Calculated properties

## a-InZnO (In:Zn = 1:2), Zn atom (bonded to 4 O and 1 H; to 4 O without the defect; 2.12 Å from the defect) at interstitial H (charge -1; as H on metal; nearest metals Zn at 1.6 Å, In at 1.9 Å, Zn at 2.1 Å, Zn at 2.6 Å and Zn at 3.2 Å)
r2SCAN meta-GGA results
remark: not checked against measurements; a learned potential made the glass; usually not the lowest form at this charge; without the cell's charged background, about 0.2 eV higher per unit of positive charge; with the core hole its sign may differ
initial-state Zn 1s core-level binding energy shift relative to the Zn average in the defect-free film: 0.08 eV
initial-state contribution to the Zn 1s binding energy shift, referenced to the same atom with no defect present: 0.04 eV